Calculated properties

[DFT-PBEsol] (001) face of silicon (2×1 structure, rest of the surface covered with H), band of the bend of GeH bonded to Ge and two Si (the lower in wavenumber of 2 such; one mode per cell) at the reacting site after the step H2O(g) → OH* + H* (at the two atoms of one dimer (bare Ge and bare Ge)), cell area 2.4 nm² (remark: the product may have lower forms): harmonic wavenumber = 511 cm^-1
[DFT-r2SCAN] α-quartz silicon dioxide, C–P defect pair (C_Si–P_Si), charge +1, C1 symmetry, local vibrational mode: the 4th highest of 4, in a phonon gap (remark: its lab check passed, but had no case like this): harmonic wavenumber = 1008 cm^-1, harmonic vibrational frequency with ¹⁸O substituted for ¹⁶O at an O site 1.57 Å from the defect P atom = 980 cm^-1